## magnesium zinc sulfide (MgZn5S6) (Pmm2, orthorhombic)
r²SCAN results
volume: 20.1 Å³ per atom